| formula | symmetry | theory | remark | energy relative to the composition-weighted average of Ag<sub>2</sub>Te and Ag<sub>2</sub>Se in their P212121 forms [meV per atom] |
|---|---|---|---|---|
| ordered Ag<sub>2</sub>Te<sub>0.5</sub>Se<sub>0.5</sub> | P2<sub>1</sub> | LDA | doubtful: it includes the strain energy of another functional's geometry | 5.205 |